Calculated properties

r2SCAN+rVV10 run on In3AsSe6 (space group P21/m, #11), no spin finished: computed smallest direct band-gap energy E_g,dir = 0.85 eV
r2SCAN+rVV10 run on ruthenium tantalum sulfide RuTa3S6 (space group P6322, #182), (0001) facet finished: surface energy γ = 1.2 J/m^2
r2SCAN0 run on Y8MnSc7O24 (space group P-1) finished: formation energy from the elements = -3.8 eV per atom
r2SCAN run on terbium copper telluride TbCu3Te3 (space group R-3, #148) finished: formation energy from the elements = -0.6 eV per atom